According to r2SCAN+rVV10, Rb2Pd3Se4 in Fddd has a bulk modulus K of 27 GPa.
At the r²SCAN level, SrAlGeF in P3m1 shows a bulk modulus K of 59 GPa.
At the r2SCAN+U level, BeV2O4 in P21/c shows a bulk modulus K of 212 GPa.
According to r²SCAN, orthorhombic Pd2Sn has a bulk modulus K of 143 GPa.
According to r²SCAN, V5SiB2 in I4/mcm has a bulk modulus K of 239 GPa.
At the r2SCAN+rVV10 level, KY2CuS4 in Cmcm shows a bulk modulus K of 61 GPa.
At the r²SCAN level, Na2LiPd3 in P63/mmc shows a bulk modulus K of 62 GPa.
According to r2SCAN+U, Co4O3(PO4)2 in P-1 has a bulk modulus K of 150 GPa.
At the r²SCAN level, Nb5Al4C5N4 in R3m shows a bulk modulus K of 256 GPa.
At the r2SCAN+rVV10 level, RbCu2TaTe4 in Ama2 shows a bulk modulus K of 23 GPa.
At the r2SCAN+rVV10 level, HfZrAs2Br2 in Pmm2 shows a bulk modulus K of 36 GPa.
According to r²SCAN, Ta4CoSi in P4/mcc has a bulk modulus K of 228 GPa.